Formula  Space group  Case  Method  Electron affinity [eV]
SZO  #63  (110)-oriented surface, 2 O termination above O, from the bulk band edges  HSE06 hybrid DFT  1.92
Sr5As2OS  #123  (001)-oriented surface, SrS termination above Sr, from the bulk band edges  HSE06 hybrid DFT  2.16
half-Heusler BiNiY  -  (111)-oriented surface, Bi termination above Ni, from the bulk band edges  r2SCAN meta-GGA  4.44
Pb3O3H2I2  #12  (001)-oriented surface, I termination above Pb, from the bulk band edges  r2SCAN meta-GGA  3.23
laurionite (lead hydroxychloride)  -  (001)-oriented surface, Cl termination above H, from the bulk band edges  HSE06 hybrid DFT  2.38
LiBS2O8  #7  (021)-oriented surface, 2 O (out of 3 O) termination above a half-occupied layer of O and O, from the bulk band edges  r2SCAN meta-GGA  2.08
PtFeSbO6  #163  (10-10)-oriented surface, PtO2 (out of PtSbO4) termination above SbO2 (out of PtSbO4) and Fe2O4, from the bulk band edges  HSE06 hybrid DFT  4.38
MgSeO3·2H2O  #14  (001)-oriented surface, O termination above OH, from the bulk band edges  HSE06 hybrid DFT  1.72
BaCa2MgSi2O8  P-3  (0001) surface, ending in half a plane of BaO2 over Si, from the bulk band edges  HSE06 hybrid DFT  -0.06
skutterudite iridium triphosphide  -  (110)-oriented surface, a half-occupied layer of P termination above 2 P, from the bulk band edges  HSE06 hybrid DFT  3.83
ordered SrTe0.2Se0.8  #87  (001)-oriented surface, Sr5TeSe4 termination above Sr5TeSe4, from the bulk band edges  r²SCAN+rVV10  2.32
Ag3YTe3  #148  (10-10)-oriented surface, a half-occupied layer of Ag3YTe3 termination above Ag3YTe3, from the bulk band edges  r²SCAN+rVV10  3.52
chalcopyrite silver aluminium sulfide  #122  (101)-oriented surface, S termination above Al, from the bulk band edges  r2SCAN meta-GGA  3.95
FeO  C2/c  (11-1) surface, ending in O over 2 Fe, from the bulk band edges  r²SCAN+U  4.02
Al2Sr3P4  #15  (110)-oriented surface, Sr termination above P, from the bulk band edges  r2SCAN meta-GGA  1.67
Sc2Cu2O5  #33  (110)-oriented surface, CuO termination above a half-occupied layer of Sc2O2 and ScO3, from the bulk band edges  r2SCAN meta-GGA  3.42
SnPbTe2  #123  (100)-oriented surface, a half-occupied layer of SnTe termination above PbTe, from the bulk band edges  r²SCAN+rVV10  4.02
lithium orthogermanate  #63  (111)-oriented surface, Li termination above O and 2 Li, from the bulk band edges  HSE06 hybrid DFT  -0.23
manganese tetrafluoride  #88  (211)-oriented surface, F termination above F and 3 F, from the bulk band edges  r²SCAN+U  7.68
NpCs3O2Cl4  #15  (11-1)-oriented surface, Cs2Cl termination above 2 Cl, from the bulk band edges  r²SCAN+rVV10  2.49
Ba3InP3  Pnma  (100) surface, ending in P over Ba, from the bulk band edges  HSE06 hybrid DFT  1.84
ordered Mg0.125Zn0.875Se  #216  (110)-oriented surface, MgZn3Se4 termination above Zn4Se4, from the bulk band edges  r2SCAN meta-GGA  4.00
PdCaF4  #140  (112)-oriented surface, F termination above 2 F, from the bulk band edges  HSE06 hybrid DFT  3.80
spinel Sc2ZnS4  -  (100)-oriented surface, a half-occupied layer of Zn termination above Sc2S4, from the bulk band edges  r2SCAN meta-GGA  5.23